DFT results

Q: What does r2SCAN+rVV10 give for a free-standing (101) film of 6 cation layers cut from tetragonal (P42/nmc) HfO2 (indexed on a 3.6 × 3.6 × 5.2 Å cell, bare, doped with 1 Ba for Hf and 1 O vacancy per 45 Å² cell, dopants in the second cation layer) (remark: this method missed its lab check; the doped film is only metastable; includes the doped film's leaving its phase with the dopants in the middle)?
A: The E_seg of Ba referenced to the middle of the film, negative = favorable is 0.023 eV per Ba.